Mn2GeBr6 in C2/m, #12, Cr atom occupying a Mn lattice site, sublattice concentration 1/8 / r²SCAN+rVV10 / total magnetization of the cell: 39 μ_B / maximum site-projected spin moment: 4.608 μ_B
zinc blende GaBi / LDA / DOS near EF (about ±0.4 eV): 0.124 states/eV per atom
Co4PtNi2 (11-20) surface in R3m, #160, thickness t = 3.8 Å / PBEsol / net magnetic moment μ: 1.33 μB per atom
Ti3TaGa2C2 in P3m1, Si substituting for C (next to 6 Ti), 1 in 8 / r²SCAN+SOC / DOS near EF (about ±0.4 eV): 0.363 states/eV per atom
Sr2Ca2MgAg in P-1, #2 / vdW-DF-cx / DOS near EF (about ±0.4 eV): 0.925 states/eV per atom
WSi2C3 (100) surface in I-4m2, #119, thickness t = 4.7 Å / LDA / electron affinity χ: 5.34 eV
Ti3Se (100) surface in I-4, #82, thickness t = 10.1 Å / LDA / work function φ: 3.38 eV
Nb2CN in Cmc21, neutral N vacancy, 32-atom cell / r2SCAN / DOS near EF (about ±0.4 eV): 0.492 states/eV per atom